Simulation summary

Formula & System & Theory & Remark & Core-level Zn 2p binding-energy shift (relative to its element's mean in the defect-free film) [eV] \\
\hline
amorphous InGaZnO4 & Zn atom (neighbours O at 1.93, 1.95, 1.97 and 2.11 Å; nearest metal Ga at 2.87 Å; 2.52 Å from the defect) at interstitial H (charge +1; as a hydroxyl; nearest metals Zn at 2.5 Å, Zn at 2.5 Å, In at 2.6 Å, In at 2.8 Å and In at 3.1 Å) & r2SCAN ΔSCF & not checked against measurements; a learned potential made the glass; includes a lasting rearrangement of the glass; without the cell's charged background, about 0.2 eV higher per unit of positive charge & 0.05 \\